Computed values

Hf₄CN₂ [P1, no. 1] by HISS → density of states within about 0.4 eV of the Fermi level 0.226 states/eV per atom